Computed values

1. amorphous SiO2 bearing 4.1 OH groups per square nanometer, C atom (in C3H6O; bonded to 3 H and C; C-C 1.52 Å) of reacted acetone (inserted into a surface Si-O bond), at a coverage of 0.69/nm²: HSE06 ΔSCF on r2SCAN+rVV10 geometries (remark: its lab check passed, but had no case like this; one small patch, and a learned potential made the glass; the surface is metastable, as it has a lower form; other products may be lower) core-level C 1s binding energy (from the vacuum level of the adsorbate-free surface, calibrated to one measured line) 290.80 eV